## Ca₄Ga₆O₁₃ (321) (#217)
r²SCAN results
remark: may be polar
surface energy: 1.2 J/m²

## Zr2MoSi2 (P4/mbm), (211) surface
r²SCAN results
surface energy: 2.2 J/m²

## SrBi₂O₆ (0001) (#162)
r²SCAN results
remark: perhaps lowered by a distortion
surface energy: 1.5 J/m²

## LiSbTeO₆ (0001) (#163)
r²SCAN results
remark: may be polar
surface energy: 0.8 J/m²

## Ag23S8Br8Cl (Pm), (021) surface
r²SCAN results
remark: perhaps lowered by a distortion
surface energy: 0.2 J/m²

## Ba₂PdGe (001) (#11)
GGA-PBEsol results
surface energy: 0.3 J/m²

## Pd4S (P-421c), (102) surface
r²SCAN results
surface energy: 1.2 J/m²

## Ca3V2O8 (C2/m), (310) surface
r²SCAN results
surface energy: 0.7 J/m²

## AgCu₂VTe₄ (001) (#111)
r2SCAN+rVV10 results
surface energy: 0.5 J/m²

## GaGeS (R-3m), (0001) surface
r2SCAN+rVV10 results
surface energy: 0.1 J/m²

## M'-yttrium orthotantalate (111̄)
r²SCAN results
surface energy: 1.0 J/m²

## NaBi₂OS₂Cl (111) (#129)
r2SCAN+rVV10 results
surface energy: 0.4 J/m²

## V₂MoO₈ (131) (#35)
r2SCAN+rVV10 results
remark: may be polar
surface energy: 0.7 J/m²

## YNi₄Sn (100) (#216), nonmagnetic calculation
r²SCAN results
surface energy: 1.6 J/m²

## Sr3GeI2 (C2/m), (10-1) surface
r²SCAN results
surface energy: 0.4 J/m²

## KLa₂SbTe₂ (011̄2) (#164)
r2SCAN+rVV10 results
surface energy: 0.5 J/m²